formula & space group & functional & remark & energy of mixing from In5GaP4As2 and Al5GaP4As2 in the Cm structure [meV/atom] \\
\hline
monoclinic Al₃In₂GaP₄As₂ & Cm & LAK & doubtful: it includes the strain energy of another functional's geometry & 13.55 \\